Simulation summary

r²SCAN run on tetragonal Dy2MgGe2 [P4/mbm] finished: mean Bader basin volume (Dy) = 18.8 Å³, mean Bader basin volume (Mg) = 12.2 Å³, mean Bader basin volume (Ge) = 30.4 Å³
r²SCAN run on NaLa3SiS7 [P63] finished: mean Bader basin volume (Na) = 7.8 Å³, mean Bader basin volume (La) = 21.1 Å³, mean Bader basin volume (Si) = 5.5 Å³, mean Bader basin volume (S) = 28.6 Å³
r²SCAN run on TiZn2Sn [P4/mmm] finished: mean Bader basin volume (Ti) = 11.8 Å³, mean Bader basin volume (Zn) = 15.9 Å³, mean Bader basin volume (Sn) = 22.6 Å³
r2SCAN+rVV10 run on rhombohedral Ca2IrB [R3m] finished: mean Bader basin volume (Ca) = 18.6 Å³, mean Bader basin volume (Ir) = 29.4 Å³, mean Bader basin volume (B) = 11.2 Å³
r2SCAN+U run on Tl2Co3AcF12 [R-3] finished: mean Bader basin volume (Tl) = 30.3 Å³, mean Bader basin volume (Co) = 8.5 Å³, mean Bader basin volume (Ac) = 19.4 Å³, mean Bader basin volume (F) = 14.1 Å³
r2SCAN+rVV10 run on FrNbBr6 [C2/c] finished: mean Bader basin volume (Fr) = 40.6 Å³, mean Bader basin volume (Nb) = 12.1 Å³, mean Bader basin volume (Br) = 35.4 Å³
r²SCAN run on orthorhombic OsSi2 [Cmce] finished: mean Bader basin volume (Os) = 20.2 Å³, mean Bader basin volume (Si) = 11.1 Å³
r²SCAN run on orthorhombic ScNiRhPd [Pmmm] finished: mean Bader basin volume (Sc) = 9.4 Å³, mean Bader basin volume (Ni) = 12.9 Å³, mean Bader basin volume (Rh) = 17.8 Å³, mean Bader basin volume (Pd) = 17.4 Å³
r²SCAN run on trigonal TlMnAs3S6 [P31c] finished: mean Bader basin volume (Tl) = 30.3 Å³, mean Bader basin volume (Mn) = 11.6 Å³, mean Bader basin volume (As) = 21.6 Å³, mean Bader basin volume (S) = 27.4 Å³
r²SCAN run on tetragonal Ta2W2Ru [I4/mmm] finished: mean Bader basin volume (Ta) = 14.0 Å³, mean Bader basin volume (W) = 17.2 Å³, mean Bader basin volume (Ru) = 18.6 Å³
r2SCAN+U run on triclinic K2Np3O8(SeO3)2 [P-1] finished: mean Bader basin volume (K) = 20.2 Å³, mean Bader basin volume (Np) = 14.2 Å³, mean Bader basin volume (Se) = 18.2 Å³, mean Bader basin volume (O) = 16.2 Å³
r²SCAN run on rocksalt HfC [Fm-3m] finished: mean Bader basin volume (Hf) = 11.1 Å³, mean Bader basin volume (C) = 13.9 Å³